Simulation summary

At the Boltzmann transport with scattering in proportion to the density of states (r2SCAN's bands fitted to HSE06's, with spin-orbit coupling) level, ordered CuAlSe₀.₅S₁.₅ (C2, monoclinic) (temperature: 900, bands: hse06, doping: 19) shows a Seebeck coefficient with 10¹⁹ electrons per cm³ at 900 K, with scattering in proportion to the density of states of -231 μV/K and a Seebeck coefficient with 10¹⁹ holes per cm³ at 900 K, with scattering in proportion to the density of states of 436 μV/K.

According to AMSET (on r2SCAN's bands), K2Sn2S5 (C2/c) has a mobility of electrons in the photodiode of 20.2 cm²/(V s) and a mobility of holes in the photodiode of 5.4 cm²/(V s).

At the r2SCAN meta-GGA level, Sc₃Ni₃Zn (Cmcm, orthorhombic) shows a bulk modulus of 112 GPa.

According to r2SCAN meta-GGA, a (0001) slab of HfMn₆Sn₆ (P6/mmm, hexagonal) has a surface energy of 0.81 J/m2.

According to r2SCAN, of the electrons alone, at long wavelengths, CaYO(BO₃) (Pnma, orthorhombic) has a birefringence of 0.046 and a refractive index of 1.771.

According to r2SCAN meta-GGA, a (021) slab of Sr₂Rh₅B₄ (Fmmm, orthorhombic) has a surface energy of 1.66 J/m2.

According to Boltzmann equation in r2SCAN+rVV10, ordered Mg₀.₂₅Hg₀.₇₅S (P-43m, cubic) has a mean width of the phonons, as a share of their frequency, at 300 K by the Boltzmann equation in r2SCAN of 8.30 %.

At the HSE06 hybrid DFT level, Sr6ZrO8 (Fm-3m) shows a computed least direct gap of 5.32 eV.